DFT results

- orthorhombic sodium aluminum arsenide Na3AlAs2 (space group Ibam, No. 72): DFT-r2SCAN volume 24.1 Å³ per atom